compound & case & functional & remark & ¹⁷O quadrupole coupling constant (C_Q) [MHz] & asymmetry parameter η of the electric field gradient tensor \\
\hline
a-InGaZnO4 cooled at a rate of 3 × 10¹² K/s & O atom (bonded to 3 In and 1 Zn; 3.69 Å from the defect) at interstitial H (charge -1; as H on metal; nearest metals Zn at 1.8 Å, In at 2.0 Å, Zn at 2.1 Å, Ga at 3.1 Å and Ga at 3.4 Å) & r2SCAN & such values missed their lab check; a learned potential made the glass; usually not the lowest form at this charge; includes a lasting rearrangement of the glass & 2.51 & 0.72 \\